First-principles data

Crystal	Symmetry	Method	Result
monoclinic Ga3Al3AsP5	Cm	DFT (r2SCAN)	hole effective mass mh* harmonically averaged over directions 0.279 mₑ; GaAlAs2–GaAlP2 mixing energy (Cm endmembers as reference) 0.439 meV atom⁻¹
orthorhombic SnWO5	Pmc21	DFT (r2SCAN)	hole effective mass mh* harmonically averaged over directions 4.736 mₑ